{"compound": "Hf3ZrS8", "space_group": "R-3m, No. 166", "system": "+3.6% strain along the [1-100] axis, no transverse cell relaxation", "method": "HSE06+D3", "remark": "doubtful: two programs disagree under rev-vdW-DF2", "E(ε) − E(0) [meV/atom]": 12.25}
{"compound": "cubic Pb2ScNbO6", "space_group": "Fm-3m, No. 225", "method": "PBEsol", "hole effective mass m_h* harmonically averaged over directions [mₑ]": 0.452}